Computed values

Within r2SCAN+rVV10, AlCl3 adsorbed on Si(100)-(2×1), with one Br on each dimer atom (coverage 0.85 per nm², intact) is found to have a minimum Al-Br distance between adsorbate Al and surface Br of 2.71 Å and a largest change in Al-Cl bond length on adsorption of 0.030 Å.